- CrFeCo2 in I-4m2, (100) facet, 5.2 Å slab: PBEsol (remark: doubtful) work function 4.68 eV
- Ti2MoAu in Fm-3m, neutral vacancy on the Au sublattice, vs. pure elements, 32 atoms/cell: PBEsol formation energy 2.57 eV